DFT results

According to r2SCAN, La2Hf2SiO9 [C2/m] (on the lattice of La2Ti2SiO9) has an electron band mass of 1.19 m_0.

According to HSE06+D3(BJ), C10H10Br4N2Zn [P21/c] (on the lattice of C10H10Cl4N2Zn) has an electron band mass of 3.00 m_0.

At the PBEsol level, Li2CdGeSe3Te [Cm] shows an electron band mass of 0.16 m_0.

According to GLLB-SC, Zn5MgSe2Te4 [P3m1, trigonal] (under biaxial strain of -1.2% in the (0001) plane) has an electron band mass of 0.14 m_0.

According to rMGGAC, Cs3Ag3As2 [R-3m] has an electron band mass of 0.43 m_0.

According to rSCAN, MgHgZn3Te5 [Imm2] has an electron band mass of 0.10 m_0.

According to SCAN, Ca3PClBr2 [P4/mmm] has an electron band mass of 0.42 m_0.

According to r²SCAN+D3(BJ), Ca6SO2F6 [P-31m] has an electron band mass of 0.56 m_0.

According to r²SCAN+D3(BJ), CH3Cl3Sn [Pnma] (at 3 GPa) has an electron band mass of 0.70 m_0.

According to r2SCAN, a sheet of PbI2 (-0.5% biaxial strain in its plane) has an electron band mass of 0.28 m_0.

According to vdW-DF2, CdNaI3 [R-3, rhombohedral] (under biaxial strain of +2% in the (0001) plane) has an electron band mass of 0.25 m_0.

According to r2SCAN, SnBi2SrO6 [R3, rhombohedral] (under biaxial strain of -0.8% in the (10-10) plane) has an electron band mass of 0.98 m_0.

At the PBEsol level, ordered MgS0.25Se0.5Te0.25 [C222, orthorhombic] (uniaxial [001] strain of +1.6%, laterally clamped) shows an electron band mass of 0.20 m_0.

According to HSE06+D3(BJ), C4H10N2S4 [P21/c, monoclinic] (shear strain of +3% between the [010] and [001] directions) has an electron band mass of 1.24 m_0.

According to HSE06, Al4In2As3P3 [P3m1, trigonal] (under biaxial strain of +1.5% in the (0001) plane) has an electron band mass of 0.36 m_0.

According to r²SCAN+D3(BJ), C6H4F4Br2N2 [P-1] (remark: doubtful) has an electron band mass of 5.62 m_0.

According to HSE06, monoclinic WO3 [P21/c] (+1.5% biaxial strain in the (010) plane, other dimensions held) has an electron band mass of 0.37 m_0. In experiments on unstrained WO3 (P21/c), the electron mass is 0.9 m_e (298 K, approximate value).

According to HLE17, CdSiN2 [I-42d] has an electron band mass of 0.32 m_0.

According to BEEF-vdW, Cd3Pb2Se3TeS [Cm] has an electron band mass of 0.40 m_0.

According to LDA, Rb2GeBr4 [I4/mmm, tetragonal] has an electron band mass of 0.17 m_0.

According to PBEsol, ordered Sc0.25Ga0.5Al0.25N [Pm, monoclinic] (shear strain of +6.75% between the [100] and [010] directions) has an electron band mass of 0.28 m_0.

According to r2SCAN, AlGa2P3 [Cm, monoclinic] (under biaxial strain of +2% in the (010) plane) has an electron band mass of 0.29 m_0.

At the r2SCAN level, Sr3Ge2O7 [I4/mmm, tetragonal] (uniaxial [110] strain of +3%, laterally clamped) shows an electron band mass of 0.35 m_0.

At the HSE06 level, Ag2SbOF5 [Imm2, orthorhombic] shows an electron band mass of 0.56 m_0.

At the HSE06 level, tetragonal PbCsBr3 (under biaxial strain of +1.2% in the (001) plane) shows an electron band mass of 0.24 m_0.

According to PBEsol, Zr2Sc2O7 [Fd-3m, cubic] has an electron band mass of 0.65 m_0.

According to HSE06, ordered Sr0.5Ca0.5SO4 [R-3, rhombohedral] (uniaxially strained by -1.6% along [0001]) has an electron band mass of 0.48 m_0.

At the HSE06+D3(BJ) level, ordered AuAl0.5Ga0.5Se2 [I222, orthorhombic] shows an electron band mass of 0.29 m_0.

According to HSE06+D3(BJ), C28H14O6 [P21/c] (at 4 GPa) has an electron band mass of 1.73 m_0.

At the r2SCAN level, Sn3STe2 [Cm, monoclinic] (remark: doubtful) shows an electron band mass of 0.15 m_0.

According to r2SCAN, LuCd2SbO6 [C2/m, monoclinic] has an electron band mass of 0.26 m_0.

At the LDA level, AgNaC2 [P42/mmc, tetragonal] shows an electron band mass of 0.24 m_0.